Computed values

* Mo7HgSi14N28 (space group P-6): HSE06 theoretical band gap E_g 2.33 eV
* AlNb (space group Cmmm): r2SCAN theoretical band gap E_g 0.00 eV